Formula  Symmetry  Theory  Result
Na3Pd5F12  C2/m  r²SCAN  per-atom electron population of the occupied Pd(4d) states 8.5; occupied Pd 4d band center relative to the Fermi level -2.44 eV; per-atom electron population of the occupied F(2p) states 5.6; occupied F 2p band center relative to the Fermi level -5.63 eV
K2TlGaF6  R-3  r²SCAN  per-atom electron population of the occupied Ga(4s) states 0.4; occupied Ga 4s band center relative to the valence band maximum -5.82 eV; per-atom electron population of the occupied Ga(4p) states 0.6; occupied Ga 4p band center relative to the valence band maximum -3.81 eV; per-atom electron population of the occupied F(2p) states 5.7; occupied F 2p band center relative to the valence band maximum -2.48 eV
K2Sm2IrO7  R-3c  r²SCAN  per-atom electron population of the occupied K(3p) states 5.9; occupied K 3p band center relative to the valence band maximum -12.05 eV; per-atom electron population of the occupied Sm(5d) states 1.2; occupied Sm 5d band center relative to the valence band maximum -2.37 eV; per-atom electron population of the occupied Ir(5d) states 6.0; occupied Ir 5d band center relative to the valence band maximum -4.93 eV
Tl2UO2(PO4)2  P-1  r²SCAN  per-atom electron population of the occupied Tl(6s) states 1.3; occupied Tl 6s band center relative to the valence band maximum -2.84 eV; per-atom electron population of the occupied Tl(6p) states 0.6; occupied Tl 6p band center relative to the valence band maximum -3.77 eV; per-atom electron population of the occupied U(6d) states 1.7; occupied U 6d band center relative to the valence band maximum -3.64 eV